Simulation summary

| formula | symmetry | system | theory | remark | result |
|---|---|---|---|---|---|
| CsKPt2O4 | Amm2 | (010) surface, 5.1 Å film | PBEsol | - | calculated E_g 0.0 eV |
| Au8Ge | #139 | neutral germanium-on-gold antisite (next to 11 Au and 1 Ge), Ge-rich environment, 27 atoms per supercell | LDA | doubtful: it includes the strain energy of another functional's geometry | E_f 0.1 eV |
| HfTiNbMn3 | #139 | - | BEEF-vdW | doubtful | ΔH_f -0.2 eV/atom |
| CsCl-type nickel monoaluminide | - | - | r²SCAN-L | - | average DOS within approximately ±0.4 eV of the Fermi level 0.435 states/eV per atom |
| CuZnP2O7 | C2 | N substituting for O (site 1 of 4), 1 in 28 | PBEsol | - | substitution energy 4.2 eV |
| delafossite PtCoO2 | - | cadmium-on-cobalt substitution, 1-in-7 replacement | PBEsol | - | substitution energy 2.5 eV |
| MgY2Ag | P4/mmm | (110) surface, 7.8 Å film | PBEsol | - | WF 3.6 eV |
| HCoOCl | #186 | (11-20) surface, 4.9 Å thick layer | r²SCAN | - | ionisation energy 6.7 eV |
| germanium ditelluride | #15 | (001) surface, 20.1 Å thick layer | r²SCAN+D3(BJ)-ATM+SOC | doubtful: it includes the strain energy of another functional's geometry | surface energy σ 0.5 J/m^2 |
| AgZnVO4 | #82 | (100) surface, 5.1 Å thick layer | HSE06 | - | ⟨d_NN⟩ 1.790 Å; film thickness (nucleus to nucleus) 4.838 Å; minimum interatomic distance 1.629 Å |
| Nb10Ga6C | #162 | silicon-on-gallium substitution, 1-in-12 replacement | r²SCAN+SOC | doubtful: it includes the strain energy of another functional's geometry | substitution energy -0.9 eV |
| Mg2MnGaN4 | #31 | (110) surface, 8.5 Å thick layer | HSE06 | - | conduction band minimum below the vacuum level 2.8 eV |